At the PBEsol level, TaPd (space group P4/mmm) shows a density of states within about 0.2 eV of the Fermi level of 0.741 states/eV per atom, a mean Fermi velocity of 5.191 10⁵ m/s, a shear modulus (Hill average) of 86.12 GPa, a Young's modulus (Hill average) of 229.8 GPa, an elastic constant C11 of 416.9 GPa and an elastic constant C12 of 107.9 GPa.
At the LDA level, β-Sn (space group I41/amd) (+0.8% biaxial strain in the (100) plane) shows a density of states within about 0.2 eV of the Fermi level of 0.444 states/eV per atom, a mean Fermi velocity of 13.06 10⁵ m/s, an energy relative to the unstrained cell of 0.714 meV/atom and a mean in-plane stress, positive in tension of 0.627 GPa.
According to HSE06, BaPd2Si (space group R-3m, No. 166) has a density of states within about 0.2 eV of the Fermi level of 0.526 states/eV per atom and a mean Fermi velocity of 6.297 10⁵ m/s.
At the r²SCAN level, Ga2NAs (space group R3m, No. 160) (under 6 GPa pressure) shows a density of states within about 0.2 eV of the Fermi level of 0.103 states/eV per atom, a resistivity times mean free path, ρλ (mean over directions) of 54.29 10⁻¹⁶ Ω m² and a resistivity times mean free path, ρλ (in the basal plane) of 43.91 10⁻¹⁶ Ω m².
At the LDA level, SrCdSn (space group P63mc) shows a density of states within about 0.2 eV of the Fermi level of 0.107 states/eV per atom.
At the LDA level, CV2 (space group P-3m1, No. 164) (under +1.8% shear between [0001] and [1-100]) shows a density of states within about 0.2 eV of the Fermi level of 0.548 states/eV per atom, a mean Fermi velocity of 2.254 10⁵ m/s, an energy relative to the unstrained cell of -0.128 meV/atom and a shear stress of -0.223 GPa.
According to r²SCAN+SOC, Sn2PbSi (space group P-6m2, No. 187) has a density of states within about 0.2 eV of the Fermi level of 0.168 states/eV per atom.
According to r²SCAN+rVV10, Zr2WS2Se4 (space group P3m1, No. 156) has a density of states within about 0.2 eV of the Fermi level of 0.230 states/eV per atom.